Calculated properties

DD-r2SCAN run on alpha-quartz SiO2 (P3_221), B–vacancy complex (B_Si–v_O), most favourable atomic arrangement for each defect charge (remark: the supercell may bias an open shell's anisotropy; not checked against measurements) finished: lowest principal value of the elastic dipole (positive if it expands the crystal) (charge 0) = -3.2 eV, middle principal value of the elastic dipole (positive if it expands the crystal) (charge 0) = -3.0 eV, highest principal value of the elastic dipole (positive if it expands the crystal) (charge 0) = 0.6 eV
rev-vdW-DF2 run on PH adspecies on the Si termination of Mo3Si(110) finished: net Bader charge on the adsorbate = -0.77 e, work function change on adsorption (one adsorbate per 1.35 nm²) = 0.06 eV, highest harmonic wavenumber of the adsorbate = 1401 cm-1
DD-RSH-CAM run on rhombohedral Sb2Te3, Ge at the Sb position (Ge_Sb) finished: distance from the Ge atom to its nearest neighbour, Te (charge -1) = 2.88 Å, displacement of the Ge atom from the lattice site (charge -1) = 0.01 Å
r2SCAN+rVV10 run on α-AlF3, (11-20) surface, reaction Al* + CO(g) → Al(CO)* at a top Al atom (originally bonded to 5 F), cell area 1.39 nm² (remark: not checked against measurements) finished: reaction energy of the ligand's uptake = -0.87 eV
harmonic transition-state theory on optB88-vdW//rev-vdW-DF2 run on the reaction W(Cp)* → W(cyclo[CCHCHCHCH])* + H* on W(110) (remark: the same calculation in rev-vdW-DF2 missed its lab check on barriers) finished: log10 of the forward rate constant in s⁻¹ (200 °C) = 6.0, log10 of the forward rate constant in s⁻¹ (300 °C) = 7.1, log10 of the forward rate constant in s⁻¹ (400 °C) = 7.9, log10 of the backward rate constant in s⁻¹ (300 °C, per site at unit coverages) = 4.7
r2SCAN+rVV10//rev-vdW-DF2 run on H loss from adsorbed SiH3N(CH3)2 to give SiH2N(CH3)2* and H* on the Ni/Si termination of NiSi(111) after preadsorption of 1.7 CH2CHCH2/nm², A = 1.16 nm² (remark: the same calculation in rev-vdW-DF2 missed its lab check on clean surfaces' barriers) finished: energy of the transition state relative to the gas-phase reactant = -1.01 eV
r2SCAN on HSE06 geometries run on rock-salt MgO, C at the O position (C_O), charge -1, spin 1/2, about D3d symmetry, nucleus: C with 6 Mg at 2.11 Å, part of the defect and with the most spin finished: net spin on the atom (in its Voronoi cell) = 0.702 electrons
r²SCAN run on H_i in a stack of amorphous HfO2 between W(110) electrodes at 6.2 excess O per square nanometre, electrode side of interface 1, 3.8 Å from the interface, 8.8×10¹³ /cm² (remark: one site in one model) finished: length of the H atom's shortest bond, to W = 1.83 Å, Bader charge of the H atom = -0.58 e
scalar-relativistic r2SCAN run on free pair of neutral chlorine and technetium atoms, spin-polarized (unrestricted), lowest state found finished: net number of unpaired spins (2 Å apart) = 4
r²SCAN run on low-density amorphous structure of InGaZnO4 at 5.24 grams per cubic centimetre, In atom (bonded to 4 O at 1.99 to 2.14 Å), quenched sample no. 3, free of defects (remark: such values missed their lab check, which had only other elements; a learned potential made the glass) finished: quadrupole coupling C_Q of ¹¹⁵In = -297 MHz, field-gradient asymmetry η = 0.89
transition-state theory on rev-vdW-DF2//r2SCAN+rVV10 run on AlN(0001) with H background coverage around the reaction site, reaction Mg(C5H5)2(g) + NH2* → NH(MgC5H5)* + C5H6(g) (exchange with a surface group; the two bonds swap partners) at a surface Al atom, fractional H surface coverage 0.75, Al-H at a neighbouring site, slab supercell with 1.00 nm² surface area per side (remark: not checked against measurements; the surface rearranged as it relaxed) finished: log10 of the rate constant of crossing the barrier in s⁻¹ (from an intermediate, 1100 °C) = 7.5, log10 of the rate constant of crossing the barrier in s⁻¹ (from an intermediate, 1350 °C) = 8.4, log10 of the rate constant of crossing the barrier in s⁻¹ (from an intermediate, 1600 °C) = 9.1
LC-ωPBE-D3(BJ)/SMD//B3LYP-D4 run on the aqueous reaction Br2 + Si(OH)3(SiH3) → SiBr(OH)3 + SiH3Br, undissociated molecules at 1 mol/L in pure water, no explicit solvent (remark: checked against only a few measurements) finished: Gibbs energy of reaction at 25 °C = -299.4 kJ/mol